CsKCd2P2 in P-3m1, neutral Cs-on-K antisite, 24-atom cell; TM; computed largest energy gap near the Fermi level 0.442 eV; computed HOMO-LUMO gap 0.442 eV
AgAlSnSe4 (silver aluminum tin selenide) in I-4, No. 82, As dopant on a Se site, sublattice concentration 1/20; DFT-HSE06; computed largest energy gap near the Fermi level 1.359 eV; computed HOMO-LUMO gap 1.359 eV; total spin moment per cell 1 μ_B; largest local magnetic moment (spin contribution) 0.420 μ_B; vs expt.: undoped AgAlSnSe4 (tetragonal): band gap = 1.85 eV
BaCuSbSe3 in P-1, No. 2; DFT-PBEsol; computed largest energy gap near the Fermi level 0.490 eV; computed HOMO-LUMO gap 0.490 eV
CsK2ScP2O8 in P-3m1, No. 164, Ca dopant on a K site, sublattice concentration 1/4; DFT-HSE06; computed largest energy gap near the Fermi level 5.260 eV; computed HOMO-LUMO gap 0.000 eV; largest local magnetic moment (spin contribution) 0.424 μ_B
In4Se3S, Ga dopant on an In site (site 1 of 4) in a sheet, with 25% gallium; HSEsol+SOC; computed largest energy gap near the Fermi level 2.264 eV; computed HOMO-LUMO gap 2.264 eV
Ac2SH4 in R-3m; r2SCAN0; computed largest energy gap near the Fermi level 4.534 eV; computed HOMO-LUMO gap 4.534 eV
TiGeO4 in Cm, No. 8, neutral vacancy on the O sublattice (site 1 of 8), 36 atoms per supercell; DFT-PBEsol; computed largest energy gap near the Fermi level 2.078 eV; computed HOMO-LUMO gap 2.078 eV
CaMnCl6 (calcium manganese chloride), 2D sheet; HISS; computed largest energy gap near the Fermi level 3.155 eV; computed HOMO-LUMO gap 3.155 eV; largest local magnetic moment (spin contribution) 3.300 μ_B